Computed values

initially clean W(110) with 1.2 F atoms added per nm², recoil ejection of F from the surface, 0.85 nm² slab at 0 K, outermost F launched along the outward normal, 2 bonds to substrate W by r2SCAN molecular dynamics (remark: not checked against measurements; the fragment may still share charge with the slab where its flight was stopped) → outward kinetic energy of escaped fluorine (estimated, 5.294 eV recoil) 0.14 eV
F-Si(111) with one Si-F bond on each topmost Si atom, recoil ejection of F from the surface, F recoil perpendicular to and away from the surface, outermost site, 1 F–Si surface bond, cell area 1.15 nm², 0 K by r2SCAN molecular dynamics (remark: not checked against measurements) → outward kinetic energy of escaped fluorine (estimated, 6.78 eV recoil) 0.16 eV, outward kinetic energy of escaped fluorine (estimated, 8.312 eV recoil) 1.99 eV
initially bare TiN(100), then modified (N replaced by 3 F: 5.6 per nm²), recoil ejection of F from the surface, kick along the outward normal to the F atom, which has 1 F-Ti bond to the surface and lies 0.02 Å below the highest atom, 0.71 nm² cell at 0 K by r2SCAN molecular dynamics (remark: not checked against measurements) → outward kinetic energy of escaped fluorine (estimated, 8.981 eV recoil) 1.15 eV
fluorinated MgO(111), with 13.1 bridging F per nm², recoil ejection of F from the surface, 0.91 nm² slab at 0 K, outermost F launched along the outward normal, 3 bonds to substrate Mg by r2SCAN molecular dynamics (remark: not checked against measurements; the fragment may still share charge with the slab where its flight was stopped) → outward kinetic energy of escaped fluorine (estimated, 9.176 eV recoil) 0.15 eV
Si0.5Ge0.5(100)-(2×1), with one H on each dimer atom, then modified (added HF: 0.8 per nm²), recoil ejection of F from the surface, kick along the outward normal to the F atom, which has 1 F-Si bond to the surface and lies 0.76 Å below the highest atom, 1.22 nm² cell at 0 K by r2SCAN molecular dynamics (remark: not checked against measurements) → outward kinetic energy of escaped fluorine (estimated, 8.212 eV recoil) 0.14 eV, outward kinetic energy of escaped fluorine (estimated, 8.664 eV recoil) 0.74 eV
rearranged form of amorphous SiO2 with OH, then modified (added HF: 0.7 per nm²), recoil ejection of F from the surface, fluorine at a depth of 1.47 Å from the slab's highest atom, attached through 1 F–Si bond, recoiling perpendicularly outward, 0 K, 1.45 nm² cell by r2SCAN molecular dynamics (remark: not checked against measurements; a learned potential made the glass) → outward kinetic energy of escaped fluorine (estimated, 9.178 eV recoil) 0.65 eV, outward kinetic energy of escaped fluorine (estimated, 10.23 eV recoil) 2.13 eV